FePdOCl3 [Cm] by r²SCAN+U+rVV10 => theoretical least direct gap 0.41 eV